Computed values

orthorhombic InScCaO4 (Cmc2_1) by DFT-HSE06 => ΔE_f -2.8 eV/atom
InAl3Ga2Te3Se3 (Cm) by r²SCAN+D3(BJ) => ΔE_f -0.6 eV/atom